DFT results

With r2SCAN+rVV10, we obtain for ordered Ba0.5Sr0.5Bi2 (Pm, no. 6) a states at the Fermi level of 0.17 per eV per atom. Calculations on La4Rh3Pt (Pmm2, no. 25) with DFT (r2SCAN) yield a states at the Fermi level of 0.41 per eV per atom.